First-principles data

- Ag2AlGaTe4 (P3m1), 2 + 2 superlattice: PBEsol N(E) within ~0.4 eV of EF 0.258 states/eV per atom
- zirconium chloride (ZrCl4) (P2/c): PBE+D3(BJ) average nearest-neighbor distance for chlorine atoms 2.413 Å
- TaMoS4 (Cm): r2SCAN+D3(BJ) mean atomic volume 19 Å³/atom
- CGePb2 (P63mc): PBE N(E) within ~0.4 eV of EF 0.373 states/eV per atom
- HfN4W2Zr (P-3m1), 1 + 1 superlattice: SevenNet-0 (machine-learned potential) polycrystalline shear modulus in the Voigt-Reuss-Hill approximation 98.67 GPa, polycrystalline Young's modulus (Hill) 272.7 GPa, elastic tensor component C11 526.8 GPa, elastic tensor component C12 325.7 GPa, elastic tensor component C13 271.3 GPa, elastic tensor component C33 682.2 GPa
- MnPtSeTe (Pma2), 2 + 2 superlattice: PBEsol ΔHf -0.1 eV per atom
- Pb3SnTe4 (R3m): WC calculated energy gap 0.0 eV
- FeNiB2 (Pmc21): PBEsol mean atomic volume 8 Å³/atom
- Ti6AlInC2 (Pmma), 2 + 2 superlattice: PBEsol density 5.187 g/cm^3, average nearest-neighbour interatomic distance 2.249 Å, lattice parameter a 5.894 Å, b 4.170 Å, unit-cell parameter c 11.80 Å, mean separation ⟨d⟩ between aluminum and its 12 closest neighbors 2.925 Å
- MoW3 (R-3m): LDA N(E) within ~0.4 eV of EF 0.527 states/eV per atom
- tungsten(IV) selenide (WSe2), sheet: rev-vdW-DF2 ΔHf -0.5 eV per atom
- tungsten digermanide (WGe2) (I4/mmm): r2SCAN N(E) within ~0.4 eV of EF 0.238 states/eV per atom